Computed values

Crystal  Space group  System  Method  Remark  Result
Co3Cu  Pm-3m  -  PW91  -  average DOS within approximately ±0.2 eV of the Fermi level 1.094 states/eV per atom; Fermi velocity averaged over the Fermi surface 3.002 10⁵ m/s; spin polarisation near the Fermi level -72.41 %; maximum local spin moment 1.742 μB
Th2Ag (101) surface  I4/mcm  9.1 Å thin film  DFT-PBEsol  -  surface formation energy 1.37 J/m2
W2TiVO8 (010) surface  Cmmm  10.3 Å thin film  DFT-PBE  doubtful  nearest-neighbor distance averaged over all atoms 1.935 Å; film thickness (nucleus to nucleus) 9.721 Å; closest atom–atom distance 1.810 Å
Bi2O2Se  I4/mmm  neutral selenium antisite on the bismuth site (SeBi), 25-site supercell  PBEsol+D3(BJ)  -  calculated E_LUMO − E_HOMO 0.000 eV
ilmenite-type ZnTiO3  R-3  (0001) surface, 4.7 Å film  TPSS  -  electron affinity 3.00 eV
In2Te5  I4/m  -  DFT-r2SCAN  -  electron band mass 0.30 mₑ
CaMg  Cmmm  -  MACE-MPA-0 (machine-learned potential)  -  E_form -0.05 eV/atom
ordered Ge0.5Si0.5O2 (001) surface  P2/c  4.7 Å thin film  DFT-PBEsol  -  electron affinity 3.64 eV